Simulation summary

Bi₂Sb₂SeSTe₄ (Cm) was studied in MACE-MPA-0+D3(BJ) (machine-learned potential), where its lowest optical-branch frequency at the BZ center (negative for an imaginary mode) equals 39.81 1/cm.
Within PBE, the (11-20) SnGeSi₄ surface (P3m1) (4.0-Å-thick slab passivated with hydrogen) is found to have a calculated direct band gap of 2.005 eV.
Within SevenNet-0 (machine-learned potential), Cd₃F₂Br₃Cl (Fmm2) is found to have a Voigt–Reuss–Hill shear modulus of 6.63 GPa, a Young's modulus (Voigt–Reuss–Hill average) of 18.28 GPa and a highest phonon frequency at q = 0 for the cell used in the calculation of 423.6 1/cm.
cubic ZIS was studied in PBE, where its enthalpy of formation equals -0.62 eV atom⁻¹.
Within LDA, neutral interstitial H in Ru-Cu-Al compound RuCuAl₄ (R-3m) (periodic cell with 24 atoms) is found to have a density of electronic states g(E) within roughly 0.4 eV on either side of the Fermi level of 0.375 states/eV per atom.
AlIn₃P₄ (aluminum indium phosphide) (P-43m) was studied in PBE, where its theoretical density equals 4.134 g cm⁻³, its mean distance to the closest neighbouring atom equals 2.470 Å, its length of lattice vector a equals 5.838 Å, its mean nearest-neighbour (NN) distance of indium for a coordination number of 4 equals 2.570 Å and its mean nearest-neighbour (NN) distance of aluminum for a coordination number of 4 equals 2.409 Å.
Within PBE, Nb₄ZnAg₂Al₆Si₃ (Pmm2) is found to have an atomic volume of 16.0 A^3/atom.
Within PBE, P substituting for Si (next to 3 C and 1 Si) in Si3Ge2C3 (Cmm2) (8.33% P) is found to have a length of lattice vector a of 6.684 Å, a unit-cell edge length b of 6.789 Å, a lattice parameter c of 4.779 Å, a ⟨d⟩ from the doped site to its 4 NNs of 1.968 Å and a relative change in volume per atom of -0.556 %.
iron(III) oxide (Fe₂O₃) (R-3c) was studied in WC, where its net magnetic moment μ equals 0.40 μB/atom. In experiments on Fe2O3 (phase not stated), the saturation moment per atom is 0.48 μB (saturation moment at 0 K, printed per Fe atom, ferromagnetic form).
Neutral antisite P on the In sublattice (site 2 of 3) in In₃Ga₄AlP₈ (indium gallium aluminum phosphide) (Pm) (periodic cell with 32 atoms) was studied in r²SCAN, where its calculated width of the largest electronic gap close to E_F equals 0.669 eV and its calculated ε(lowest unoccupied) − ε(highest occupied) equals 0.669 eV.
Within PBEsol, the (001) surface of Sc4InN5 (I4/m) (6.8 Å film) is found to have an ionization energy of 3.99 eV.
CuAlHf2O6 (R3) was studied in MACE-MPA-0 (machine-learned potential), where its atomic volume equals 11.3 A^3/atom.